intermetallic BaNi3 (space group R-3m), ε = +2% along [0001], all other strain components zero by PET-OMat-S (machine-learned potential) -> lowest optical phonon at the zone centre (negative if imaginary) 47.80 cm⁻¹
scandium bismuth antimonide (Sc4BiSb3) (space group Cmmm) by HSE06 -> lowest optical phonon at the zone centre (negative if imaginary) 63.14 cm⁻¹
ZrSnSSe3 (space group P3m1), at 1.5 GPa by HSE06+D3 -> lowest optical phonon at the zone centre (negative if imaginary) 25.10 cm⁻¹
magnesium cadmium zinc sulfide (MgCd3Zn2S6) (space group P3m1) by PBEsol -> lowest optical phonon at the zone centre (negative if imaginary) 28.80 cm⁻¹, mean electronic relative permittivity 5.790, mean lattice thermal conductivity at 300 K 7.067 W/(m K), lattice thermal conductivity across the c axis at 300 K 8.314 W/(m K), mean lattice thermal conductivity at 300 K with a single isotope of each element 7.319 W/(m K), long-wavelength refractive index (mean over directions) 2.406
AsPO2F6 (space group P-1), at 4 GPa by r2SCAN+D3(BJ) -> lowest optical phonon at the zone centre (negative if imaginary) 60.15 cm⁻¹
Br1 Na1 O6 Ra2 (space group Fm-3m) by PBEsol -> lowest optical phonon at the zone centre (negative if imaginary) 91.40 cm⁻¹, birefringence (extraordinary less ordinary index) 0.000
strontium gold silicide (Sr2Au3Si) (space group R-3m) by r²SCAN -> lowest optical phonon at the zone centre (negative if imaginary) 27.97 cm⁻¹
Pt4Cu (space group I4/mmm) by PBEsol -> lowest optical phonon at the zone centre (negative if imaginary) 61.83 cm⁻¹
silver thallium sulfide (AgTlS) (space group P-6m2) by MACE-MPA-0 (machine-learned potential) -> lowest optical phonon at the zone centre (negative if imaginary) 30.19 cm⁻¹
gallium aluminum phosphide (Ga2AlP3) (space group I-4m2), under biaxial strain of +1.5% in the (001) plane by PBEsol -> lowest optical phonon at the zone centre (negative if imaginary) 98.77 cm⁻¹, mean lattice thermal conductivity at 300 K 41.56 W/(m K), lattice thermal conductivity across the c axis at 300 K 45.58 W/(m K), mean lattice thermal conductivity at 300 K with a single isotope of each element 42.68 W/(m K)
Al3B2As5 (space group R3m) by HSE06 -> lowest optical phonon at the zone centre (negative if imaginary) 55.65 cm⁻¹
intermetallic Y2PdAg (space group P4/mmm), under biaxial strain of -1% in the (110) plane by PBEsol -> lowest optical phonon at the zone centre (negative if imaginary) 81.96 cm⁻¹